Simulation summary

At the r2SCAN+rVV10 with HSE06 band edges level, the lanthanum dihydride (110)/rubidium chloride (110) interface (remark: this method failed a lab check: a barrier's change between two metals on one substrate) shows an electron barrier of 0.596 eV and a hole barrier of 5.70 eV.

According to r2SCAN with HSE06 band edges, the Sc$_{5}$Si$_{3}$/silicon(001) contact has an electron barrier of 0.170 eV and a hole barrier of 0.949 eV.